DFT-PBEsol predicts that the (100) surface of stannite CuZn2InS4 [I-42m, no. 121] (5.4 Å thick layer) has a surface energy γ of 1.30 J m⁻².

optPBE-vdW gives the (101) surface of MoPt5Cu4 [P4/mmm, no. 123] (10.9 Å thick layer) a density of states N(E) averaged over approximately E_F ± 0.2 eV of 0.781 states/eV per atom.

hybrid DFT (HSE06) predicts that Ir4Co2Ru3 [Immm] (remark: doubtful: it includes the strain energy of another functional's geometry) has an energy of mixing ΔE_mix (reference states: Ir4Co5 and Ir4Ru5, both in space group I4/mmm) of 211.9 meV per atom.

DFT (r2SCAN) gives the (010) surface of MgCdZnTe3 [Imm2, no. 44] (11.2 Å thick layer) a valence band maximum below the vacuum level of 5.63 eV.

WC predicts that the (010) surface of Sr2ScSbO6 [P21/c] (8.5 Å film) (remark: doubtful: it includes the strain energy of another functional's geometry) has a surface energy γ of 1.43 J m⁻².

r²SCAN+D4 predicts that Si substituting for N in Ga4NP2As [Cm] (1 in 4) has a calculated maximum bandgap in the neighbourhood of the Fermi energy of 0.555 eV and a calculated energy separation between the highest filled and lowest empty states of 0.000 eV.

BEEF-vdW gives Ti5Cu2Al3 [P-1, no. 2] a density of states N(E) averaged over approximately E_F ± 0.4 eV of 0.945 states/eV per atom.

DFT (LDA) gives a neutral Al vacancy (site 3 of 3) in AgAl6 [I4/mmm] (35-atom cell, Ag-rich) a defect formation enthalpy ΔH_f of 0.63 eV.